Calculated properties

SrSiP2 [I-42d, No. 122] by r²SCAN → EFG V_zz (Sr) 5.35 ×10²¹ V/m², asymmetry parameter η of the Sr EFG tensor 0.00, modulus of the strontium nuclear quadrupole coupling e²Qq/h 39.4 MHz, position of the highest-frequency peak in the strontium NQR spectrum 6.57 MHz, EFG V_zz (Si) 2.57 ×10²¹ V/m², asymmetry parameter η of the Si EFG tensor 0.00
V2CrGaO6 [R3, No. 146] by r²SCAN+U → E_hull 32 meV per atom, ρ 5.33 g cm⁻³
C16H10CrO6S [P21/m, No. 11] by r²SCAN+rVV10 → volume 11.6 A^3/atom
ZnPdMg [Cmcm, No. 63] by r²SCAN → bulk modulus B 101 GPa